Calculated properties

Al grain-boundary diffusion in fcc Ir along the Σ5 (210)[001] symmetric tilt boundary
functional: RPBE
remark: the same calculation in r2SCAN missed its lab check
E(substitutional Al) − E(most stable Al state there): 0.00 eV
ΔE(Al_Ir–V_Ir) vs. the lowest-energy Al configuration there: 1.21 eV
interstitial or interstitialcy Al defect energy, with the most stable Al state there as zero: 0.95 eV